First-principles data

rearranged NH2/NH-terminated amorphous Si3N4 after replacement of 0.9 NH2/nm² with Br (in-plane supercell area: 1.16 nm2) was studied in HSE06//r2SCAN+rVV10 (remark: one patch of a glass that a learned potential made), where its highest occupied energy level in the top half of the slab with respect to vacuum equals -6.04 eV and its LUMO level of the upper half of the slab relative to vacuum equals -0.97 eV. Within RPBE//rev-vdW-DF2, AlFI2* → AlFI* + I* on Al/Co-terminated CoAl(110) is found to have an apparent activation energy relative to the gas-phase reactant of -2.04 eV. the gas-phase ion-pair formation e⁻ + AlCl(NHtBu) → Al(NHtBu)⁺ + Cl⁻ + e⁻ was studied in r2SCAN-D4//ωB97X-D3(BJ) (remark: not checked against measurements), where its thermodynamic threshold (T = 0 K) equals 7.61 eV. Within HSE06 (partly with r2SCAN force constants) + T-matrix and Boltzmann transport, W replacing Si in zincblende GeSi in F-43m, #216 (ordered supercell, q = 0, 2 unpaired spins, defect density 1e20 cm⁻³) (remark: the same calculation in r2SCAN missed its lab check; leaves out scattering by the defect's spin or reorientation; from a small supercell, whose images affect the defect strongly; the real, disordered material conducts heat much less well) is found to have a lattice thermal conductivity at room temperature with a boundary scattering length of 20 nm of 7.53 W/m·K, a lattice thermal conductivity at room temperature with a boundary scattering length of 100 nm of 14.2 W/m·K and a lattice thermal conductivity at room temperature with a boundary scattering length of 1000 nm of 22.0 W/m·K. Within LC-ωPBE-D3(BJ)/SMD//B3LYP-D4, the aqueous cleavage of the Si-O bond of Si(OH)2-O in the ring Si(OH)2O(Si(OH)2O) (a cluster model of strained SiO2) by acid hydrolysis with H3O⁺ (microsolvated by 3 extra waters, 1 mol/L etchant, associative route) (remark: this method missed its lab check; the vibrations don't confirm a saddle; probably too high, as the hydronium must stay beside the bond) is found to have a ΔG‡ at 25 °C (maximum rise in G from the reactants or any prior minimum) of 44.3 kJ mol⁻¹ and a common logarithm of the transition-state theory (TST) rate per bond per second in 1 molar etchant at 25 °C of 5.0. An In atom (bonded to 5 O; 3.91 Å from the defect) at an O vacancy holding two H (charge +2; as one H on metal and a hydroxyl; the missing O was bonded to 1 In, 1 Ga and 1 Zn; nearest metals Zn at 1.9 Å, Ga at 2.0 Å, In at 2.5 Å, Ga at 2.7 Å and Ga at 3.1 Å) in amorphous InGaZnO4 (a-InGaZnO4) was studied in LAK on r2SCAN geometries (remark: such values missed their lab check, which had only other elements; a learned potential made the glass), where its indium-115 quadrupolar coupling C_Q equals 263 MHz. COOH adsorbed on the (0001) face of ruthenium with an existing adlayer of 1.3 EtCp/nm² (periodic surface cell of 1.59 square nanometres) was studied in RPBE//rev-vdW-DF2 (remark: the same calculation in rev-vdW-DF2 missed its lab check on clean surfaces), where its energy of formation from H2O(g), CH4(g) and H2(g) equals 1.89 eV. HfSb2 in P4/nmm, #129 (crystal structure from r2SCAN) was studied in r²SCAN, where its (ρ₀λ)_a, constant mean free path equals 14.4 ×10⁻¹⁶ Ω m², its c-axis ρ₀λ figure of merit in the constant-mean-free-path approximation equals 51.2 ×10⁻¹⁶ Ω m² and its ρ·λ (constant-MFP model, with ρ taken as 3/Tr σ) equals 19.0 ×10⁻¹⁶ Ω m².